Simulation summary

* non-crystalline CaMgSi$_2$O$_6$, reaction Mg-O + NH3 → Mg-NH2 + H-O of one molecule with one Mg-O bond, one 1.97 Å Mg–O bond selected for low product energy, attacked Mg with 4 O neighbours, leaving O with 1 Si and 2 Mg neighbours at 112° and 125° to the bond: transition-state theory on r²SCAN+rVV10 (remark: not checked against measurements; a learned potential made the glass; other bonds change too; the search is unsure in glasses with a metal; the attacked bond doesn't fully break; no tunnelling or back reaction) log10(r/s⁻¹) for the per-bond rate r at 400 °C and an equilibrium gas pressure of 1 bar -3.2, log10(r/s⁻¹) for the per-bond rate r at 900 °C and an equilibrium gas pressure of 1 bar 0.4
* non-crystalline Zr$_2$Al$_2$O$_7$, reaction Zr-O + NH3 → Zr-NH2 + H-O of one molecule with one Zr-O bond, one representative scissile bond (2.17 Å), attacked Zr centre bound to 7 O, leaving-group O bound to 1 Al and 2 Zr at 97° and 107° to the scissile bond: transition-state theory on r²SCAN+rVV10 (remark: not checked against measurements; a learned potential made the glass; other bonds change too; may be several orders of magnitude too high; the search is unsure in glasses with a metal; rough, as the saddle's unstable mode wasn't resolved; the attacked bond doesn't fully break; no tunnelling or back reaction) log10(r/s⁻¹) for the per-bond rate r at 25 °C and an equilibrium gas pressure of 1 bar -56.3
* non-crystalline ZnSnO$_3$, reaction Zn-O + H2O → Zn-OH + H-O of one molecule with one Zn-O bond, for one 2.01 Å bond chosen for a low-energy transition state, attacked Zn bonded to 4 O, leaving O bonded to 2 Sn and 1 Zn at 98° and 132° to that bond: transition-state theory on r²SCAN+rVV10 (remark: not checked against measurements; a learned potential made the glass; other bonds change too; may be several orders of magnitude too high; the search is unsure in glasses with a metal; includes a lasting rearrangement of the glass; no tunnelling or back reaction) log10(r/s⁻¹) for the per-bond rate r at 25 °C and an equilibrium gas pressure of 1 bar 4.5
* non-crystalline GeSe, reaction Ge-Ge + H2S → Ge-SH + H-Ge of one molecule with one Ge-Ge bond, representative 2.6 Å Ge–Ge bond, attacked Ge with 3 Se + 1 Ge neighbours, leaving Ge with 2 Se + 1 Ge at 94° and 103° to the bond: transition-state theory on r²SCAN+rVV10 (remark: not checked against measurements; a learned potential made the glass; other bonds change too; the attacked bond doesn't fully break; no tunnelling or back reaction) log10(r/s⁻¹) for the per-bond rate r at 400 °C and an equilibrium gas pressure of 1 bar -9.3, log10(r/s⁻¹) for the per-bond rate r at 900 °C and an equilibrium gas pressure of 1 bar -3.0
* hydrogenated a-Si containing 10 atomic percent hydrogen (represented by H$_{12}$Si$_{108}$), reaction Si-H + CH3OH → Si-OCH3 + H2 of one molecule with one Si-H bond, cleaving one typical 1.5 Å bond, attacked Si center with r_Si–H = 1.50 Å and r_Si–Si = 2.33/2.35/2.48 Å, leaving H coordinated by 1 Si: transition-state theory on r²SCAN+rVV10 (remark: not checked against measurements; a learned potential made the glass; other bonds change too; some cells of the glass have a lower form; may be several orders of magnitude too high; the highest of 2 saddles; no tunnelling or back reaction) log10(r/s⁻¹) for the per-bond rate r at 25 °C and an equilibrium gas pressure of 1 bar -33.2
* amorphous InGaZnO4, reaction Zn-O + CH3OH → Zn-OCH3 + H-O of one molecule with one Zn-O bond, at one 1.97 Å bond picked for a low transition state, with the attacked Zn bonded to 4 O, and the leaving O to 2 Zn and 2 In at angles of 84°, 113° and 166° to the bond: transition-state theory on r²SCAN+rVV10 (remark: not checked against measurements; a learned potential made the glass; other bonds change too; the search is unsure in glasses with a metal; the highest of 2 saddles; rough, as the saddle's unstable mode wasn't resolved; a higher saddle may lie on the way; no tunnelling or back reaction) log10(r/s⁻¹) for the per-bond rate r at 400 °C and an equilibrium gas pressure of 1 bar -3.8, log10(r/s⁻¹) for the per-bond rate r at 900 °C and an equilibrium gas pressure of 1 bar -0.9
* hydrogen-free a-SiOC containing 9 at.% carbon (Si$_{42}$C$_{10}$O$_{64}$ cell), reaction Si-O + CH3OH → Si-OCH3 + H-O of one molecule with one Si-O bond, attack on the Si of an SiO4 unit at one 1.67 Å bond chosen for a low saddle point, leaving O shared by 2 Si with a bridging angle of 133°: transition-state theory on r²SCAN+rVV10 (remark: not checked against measurements; the glass is a bond-switching model; other bonds change too; may be several orders of magnitude too high; no tunnelling or back reaction) log10(r/s⁻¹) for the per-bond rate r at 25 °C and an equilibrium gas pressure of 1 bar 5.6